Calculated properties

* CuPd₆Mg₂ [P4₂/mnm]: DFT (r2SCAN) density of states at the Fermi level 0.21 per eV per atom
* Pd₂Mg₉Y₃ [Immm]: DFT (r2SCAN) density of states at the Fermi level 0.77 per eV per atom
* Ga₂Ni₄La₃ [C2/m]: DFT (r2SCAN) density of states at the Fermi level 0.78 per eV per atom
* Rh₂MgP₂ [I4/mmm]: DFT (r2SCAN) density of states at the Fermi level 0.24 per eV per atom
* Ru₂ZrY [P4/mmm]: DFT (r2SCAN) density of states at the Fermi level 0.38 per eV per atom
* NiY₆As₂ [P-62m]: DFT (r2SCAN) density of states at the Fermi level 0.52 per eV per atom
* Al₃Pt₄La₂Si [P-4m2]: DFT (r2SCAN) density of states at the Fermi level 0.54 per eV per atom
* Sc4IrBi [P21/m]: DFT (r2SCAN) density of states at the Fermi level 0.76 per eV per atom
* IrRhTa [P6₃/mmc]: DFT (r2SCAN) density of states at the Fermi level 0.65 per eV per atom
* Ga₂Ag₄MgCa [R-3m]: DFT (r2SCAN) density of states at the Fermi level 0.32 per eV per atom
* Al₃Pt₂La [P6/mmm]: DFT (r2SCAN) density of states at the Fermi level 0.49 per eV per atom
* Au₃CuY₂ [P4mm]: DFT (r2SCAN) density of states at the Fermi level 0.36 per eV per atom
* Nb12Sn3Sb [Pmmm]: DFT (r2SCAN) density of states at the Fermi level 1.43 per eV per atom
* Rh₄FeY₂B₄ [Fmmm]: DFT (r2SCAN) density of states at the Fermi level 0.18 per eV per atom
* Y2Hf3Si4 [P21/c]: DFT (r2SCAN) density of states at the Fermi level 0.61 per eV per atom
* NiThAs [I4₁md]: DFT (r2SCAN) density of states at the Fermi level 0.67 per eV per atom
* Pd₆CrTi [P4/mmm]: DFT (r2SCAN) density of states at the Fermi level 0.91 per eV per atom
* Nb₂CeRb₂O₇ [Cmcm]: r²SCAN+U density of states at the Fermi level 0.12 per eV per atom
* Ca12MgZn6 [Im-3]: DFT (r2SCAN) density of states at the Fermi level 0.78 per eV per atom
* Be₃Ni₂Lu [P6/mmm]: DFT (r2SCAN) density of states at the Fermi level 0.45 per eV per atom
* GaZn₂La₃ [Cmmm]: DFT (r2SCAN) density of states at the Fermi level 1.14 per eV per atom
* Au₂BaSiTe₄ [I-42m]: r²SCAN+rVV10 density of states at the Fermi level 0.054 per eV per atom
* Ru₄NdB₄ [I4₁/acd]: DFT (r2SCAN) density of states at the Fermi level 0.76 per eV per atom
* RhPtTe₃ [R-3m]: r²SCAN+rVV10 density of states at the Fermi level 0.51 per eV per atom